{"formula": "wz-AlN:Mg,Hf with 16.7% Mg and 16.7% Hf as percentages of all cation sites", "case": "(0001)-oriented film at -3% biaxial strain, single Al32Mg8Hf8N48 special quasirandom structure", "xc": "r²SCAN+rVV10", "volume per cation site [Å³]": 22.07, "c/a ratio": 1.649, "mean internal parameter u": 0.3773, "mean in-plane stress (positive if tensile) [GPa]": -11.0}
{"formula": "wz-GaN:Ca,Zr with 12.5% Ca and 12.5% Zr as percentages of all cation sites", "case": "fully relaxed, one Ga36Ca6Zr6N48 SQS, uniform switching through the layered hexagonal (P6_3/mmc) structure", "xc": "r²SCAN+rVV10", "volume per cation site (at the transition state) [Å³]": 24.17, "c/a ratio (at the transition state)": 1.362, "computed band gap (at the transition state) [eV]": 1.5}